According to PBE, monoclinic NaLiC₂ [C2/c, No. 15] (under biaxial strain of +1.5% in the (001) plane, other dimensions fixed) has a mean nearest-neighbour distance of 1.835 angstrom, a minimum first-shell coordination distance d_min of Li of 2.227 angstrom and a maximum distance from Li to its first-shell neighbors of 2.425 angstrom.

According to PBEsol, otavite (CdCO3) [R-3c] (+4.5% biaxial strain in the (0001) plane, other dimensions held) has a mean nearest-neighbour distance of 1.521 angstrom, a minimum first-shell coordination distance d_min of C of 1.303 angstrom and a maximum distance from C to its first-shell neighbors of 1.303 angstrom.

At the LDA level, Pb2ZrTiO6 [Amm2] (+2% uniaxial strain along [100], other dimensions held) shows a mean nearest-neighbour distance of 2.029 angstrom, a minimum first-shell coordination distance d_min of Zr of 1.972 angstrom and a maximum distance from Zr to its first-shell neighbors of 2.271 angstrom.

According to PBEsol, spinel MgRh₂O₄ (under biaxial strain of +2% in the (111) plane, other dimensions fixed) has a mean nearest-neighbour distance of 2.051 angstrom, a minimum first-shell coordination distance d_min of Mg of 2.036 angstrom and a maximum distance from Mg to its first-shell neighbors of 2.054 angstrom.

At the r²SCAN level, monoclinic In₄PO₄I [C2/m, No. 12] (+3% strain along [100], no Poisson relaxation) shows a mean nearest-neighbour distance of 2.280 angstrom, a minimum first-shell coordination distance d_min of P of 2.689 angstrom and a maximum distance from P to its first-shell neighbors of 2.689 angstrom.

At the PBEsol level, monoclinic IrPt₃Ni₄Si₈ [Pm, No. 6] (+1.6% strain along [100], no Poisson relaxation) shows a mean nearest-neighbour distance of 2.336 angstrom, a minimum first-shell coordination distance d_min of Si of 2.254 angstrom and a maximum distance from Si to its first-shell neighbors of 2.879 angstrom.

According to PBE, Al4As3PO16 [I-4] (+3% uniaxial strain along [001], other dimensions held) has a mean nearest-neighbour distance of 1.680 angstrom, a minimum first-shell coordination distance d_min of Al of 1.758 angstrom and a maximum distance from Al to its first-shell neighbors of 1.768 angstrom.

At the r²SCAN level, TaP [P-6m2] (on the lattice of MoP) shows a mean nearest-neighbour distance of 2.454 angstrom and an average of the 6 shortest interatomic distances from the Ta site of 2.454 angstrom.

According to PBEsol, rhombohedral LaBiFe₂O₆ [R32, No. 155] (under biaxial strain of -2.4% in the (0001) plane, other dimensions fixed) has a mean nearest-neighbour distance of 1.998 angstrom, a minimum first-shell coordination distance d_min of O of 1.896 angstrom and a maximum distance from O to its first-shell neighbors of 1.910 angstrom.

At the PBEsol level, PVO4 [Cmmm] (on the lattice of PNbO4) shows a mean nearest-neighbour distance of 1.802 angstrom and an average of the 6 shortest interatomic distances from the V site of 2.036 angstrom.

At the PBEsol level, Na3AsSe4 [P-421c] (+2.25% biaxial strain in the (001) plane, other dimensions held) shows a mean nearest-neighbour distance of 2.599 angstrom, a minimum first-shell coordination distance d_min of Na of 3.006 angstrom and a maximum distance from Na to its first-shell neighbors of 3.807 angstrom.

According to PBEsol, Si4GeSn3 [P2] (+2.25% shear strain between [001] and [010]) has a mean nearest-neighbour distance of 2.474 angstrom, a minimum first-shell coordination distance d_min of Si of 2.400 angstrom and a maximum distance from Si to its first-shell neighbors of 2.600 angstrom.

According to PBE, cubic perovskite BaZrO₃ (under biaxial strain of +2% in the (111) plane, other dimensions fixed) has a mean nearest-neighbour distance of 2.314 angstrom, a minimum first-shell coordination distance d_min of Zr of 2.140 angstrom and a maximum distance from Zr to its first-shell neighbors of 2.140 angstrom.

At the r²SCAN level, monoclinic CaIn₂C₂ [P2/m, No. 10] (at the lattice parameters of CaGa₂C₂) shows a mean nearest-neighbour distance of 2.116 angstrom and an average of the 3 shortest interatomic distances from the In site of 2.054 angstrom.

According to PBEsol, a 2D form of Ta₂SiSe₂ (at the lattice parameters of Ta₂SiS₂) has a mean nearest-neighbour distance of 2.537 angstrom, a vertical height h between the lowest and highest atoms of 6.219 angstrom and an average of the 3 shortest interatomic distances from the Se site of 2.625 angstrom.

At the PBE level, Ni2B [I4/mcm] (+2% biaxial strain in the (100) plane, other dimensions held) shows a mean nearest-neighbour distance of 2.149 angstrom, a minimum first-shell coordination distance d_min of Ni of 2.149 angstrom and a maximum distance from Ni to its first-shell neighbors of 2.786 angstrom.

According to PBE+D3(BJ), CuSnO2 [P4mm] (-3% uniaxial strain along [100], other dimensions held) has a mean nearest-neighbour distance of 2.008 angstrom, a minimum first-shell coordination distance d_min of O of 1.916 angstrom and a maximum distance from O to its first-shell neighbors of 1.962 angstrom.

According to PBE, monoclinic ScInAl₄N₆ [Cm, No. 8] (under biaxial strain of +3% in the (001) plane, other dimensions fixed) has a mean nearest-neighbour distance of 1.982 angstrom, a minimum first-shell coordination distance d_min of N of 1.933 angstrom and a maximum distance from N to its first-shell neighbors of 2.257 angstrom.

At the PBEsol level, orthorhombic Fe₂Co₂PdNi₃ [Pmm2, No. 25] (under biaxial strain of +3% in the (001) plane, other dimensions fixed) shows a mean nearest-neighbour distance of 2.505 angstrom, a minimum first-shell coordination distance d_min of Pd of 2.580 angstrom and a maximum distance from Pd to its first-shell neighbors of 2.611 angstrom.

At the PBE level, a 2D form of Bi₂S₃ (uniaxially strained by +3% along a shortest lattice vector) shows a mean nearest-neighbour distance of 2.790 angstrom, a vertical height h between the lowest and highest atoms of 6.556 angstrom, a minimum first-shell coordination distance d_min of Bi of 2.736 angstrom, a maximum distance from Bi to its first-shell neighbors of 3.018 angstrom and an in-plane strain perpendicular to the loading direction of -0.805 %.

At the r²SCAN level, rhombohedral CdHgS₂ [R3m, No. 160] (at the lattice parameters of MgHgS₂) shows a mean nearest-neighbour distance of 2.504 angstrom and an average of the 4 shortest interatomic distances from the Cd site of 2.499 angstrom.

At the LDA level, monoclinic SnGe₃Si₂N₈ [Pm, No. 6] (under biaxial strain of +1.5% in the (001) plane, other dimensions fixed) shows a mean nearest-neighbour distance of 1.797 angstrom, a minimum first-shell coordination distance d_min of Si of 1.746 angstrom and a maximum distance from Si to its first-shell neighbors of 1.835 angstrom.

At the r²SCAN level, monoclinic In₂GaAl₂Sb₅ [Cm, No. 8] (under biaxial strain of -4.5% in the (001) plane, other dimensions fixed) shows a mean nearest-neighbour distance of 2.619 angstrom, a minimum first-shell coordination distance d_min of Al of 2.584 angstrom and a maximum distance from Al to its first-shell neighbors of 2.615 angstrom.

At the r²SCAN level, tetragonal TiWO₅ [I4mm, No. 107] (at the lattice parameters of SnWO₅) shows a mean nearest-neighbour distance of 1.882 angstrom and an average of the 5 shortest interatomic distances from the Ti site of 1.947 angstrom.